| crystal | space group | system | functional | remark | result |
|---|---|---|---|---|---|
| cubic RuAl | Pm-3m | magnesium at the aluminum position (MgAl) | RPBE | not checked against measurements | defect formation energy relative to the lowest-energy Mg site at the Ru-rich limit where a native defect becomes spontaneous 0.00 eV; defect formation energy relative to the lowest-energy Mg site at the Al-rich limit where a native defect becomes spontaneous 1.14 eV; ΔEf relative to the most stable Mg site (midpoint chemical potentials) 0.10 eV |
| monoclinic CuAl | C2/m | magnesium at the copper position (MgCu), Cu 4i site having Al as its 1NN at 2.49 Å, cell setting with β = 125° | r²SCAN | not checked against measurements | defect formation energy relative to the lowest-energy Mg site at the Cu-rich limit where a native defect becomes spontaneous 1.23 eV; defect formation energy relative to the lowest-energy Mg site at the Al-rich limit where a native defect becomes spontaneous 0.33 eV; ΔEf relative to the most stable Mg site (midpoint chemical potentials) 0.78 eV |